At the r2SCAN+rVV10 level, the 2D heterostructure Mg(OH)2/Sb2Te3 shows a binding energy of 13.0 meV/Å², a spacing of 2.56 Å and an interface dipole of -0.211 eV.
At the r2SCAN+rVV10 level, the 2D heterostructure GaGeTe/MoSe2 shows a binding energy of 14.8 meV/Å², a spacing of 3.67 Å and an interface dipole of -0.0919 eV.
At the r2SCAN+rVV10 level, ZrNCl on GeS shows a binding energy of 13.8 meV/Å², a spacing of 3.31 Å and an interface dipole of -0.112 eV.
At the r2SCAN+rVV10 level, the 2D heterostructure SrFI/PdS2 shows a binding energy of 11.0 meV/Å², a spacing of 3.52 Å and an interface dipole of -0.0764 eV.
According to r2SCAN+rVV10, MgAl2Se4 on In2Se3-tet has a binding energy of 11.5 meV/Å², a spacing of 3.56 Å and an interface dipole of -0.0526 eV.
At the r2SCAN+rVV10 level, the 2D heterostructure PtSeTe/PtTe2 shows a binding energy of 14.3 meV/Å², a spacing of 3.78 Å and an interface dipole of -0.0335 eV.
At the r2SCAN+rVV10 level, the 2D heterostructure BiOCl/GaS shows a binding energy of 12.0 meV/Å², a spacing of 3.32 Å and an interface dipole of -0.0226 eV.
According to r2SCAN+rVV10, the 2D heterostructure PdS2/HfSSe has a binding energy of 14.9 meV/Å², a spacing of 3.24 Å and an interface dipole of -0.0659 eV.
At the r2SCAN+rVV10 level, PtTeS on HfSeS shows a binding energy of 14.3 meV/Å², a spacing of 3.28 Å and an interface dipole of 0.0920 eV.
At the r2SCAN+rVV10 level, the 2D heterostructure HfNBr/BiOBr shows a binding energy of 12.5 meV/Å², a spacing of 3.54 Å and an interface dipole of -0.0124 eV.
At the r2SCAN+rVV10 level, MoS2 on BiTeI shows a binding energy of 13.4 meV/Å², a spacing of 3.55 Å and an interface dipole of 0.0696 eV.
At the r2SCAN+rVV10 level, the 2D heterostructure WTeS/PtSTe shows a binding energy of 16.3 meV/Å², a spacing of 3.66 Å and an interface dipole of 0.158 eV.
At the r2SCAN+rVV10 level, the 2D heterostructure HfS3/HfNCl shows a binding energy of 14.8 meV/Å², a spacing of 3.36 Å and an interface dipole of 0.0416 eV.
According to r2SCAN+rVV10, the 2D heterostructure GeI2/ZrS3 has a binding energy of 12.9 meV/Å², a spacing of 3.54 Å and an interface dipole of -0.0159 eV.
At the r2SCAN+rVV10 level, Ca(OH)2 on PbI2 shows a binding energy of 9.06 meV/Å², a spacing of 2.55 Å and an interface dipole of -0.0648 eV.
At the r2SCAN+rVV10 level, the 2D heterostructure W0.5Mo0.5S2/MoSe2 shows a binding energy of 17.5 meV/Å², a spacing of 3.50 Å and an interface dipole of -0.0185 eV.
According to r2SCAN+rVV10, MoS2 on GeH has a binding energy of 10.0 meV/Å², a spacing of 2.67 Å and an interface dipole of 0.00944 eV.
According to r2SCAN+rVV10, the 2D heterostructure Bi2Se3/CdI2 has a binding energy of 11.2 meV/Å², a spacing of 3.60 Å and an interface dipole of 0.0959 eV.
At the r2SCAN+rVV10 level, YOI on BiOI shows a binding energy of 10.7 meV/Å², a spacing of 3.83 Å and an interface dipole of -0.0116 eV.
At the r2SCAN+rVV10 level, the 2D heterostructure YOBr/antimonene shows a binding energy of 9.88 meV/Å², a spacing of 3.76 Å and an interface dipole of -0.125 eV.
According to r2SCAN+rVV10, the 2D heterostructure PtS2/GeH has a binding energy of 8.92 meV/Å², a spacing of 2.66 Å and an interface dipole of 0.0246 eV.
According to r2SCAN+rVV10, the 2D heterostructure MgBr2/PtO2 has a binding energy of 12.9 meV/Å², a spacing of 3.07 Å and an interface dipole of -0.0990 eV.
At the r2SCAN+rVV10 level, the 2D heterostructure Ca(OH)2/SiH shows a binding energy of 7.98 meV/Å², a spacing of 1.62 Å and an interface dipole of -0.0742 eV.
At the r2SCAN+rVV10 level, the 2D heterostructure In2Se3-tet/MoTe2 shows a binding energy of 14.3 meV/Å², a spacing of 3.69 Å and an interface dipole of 0.0475 eV.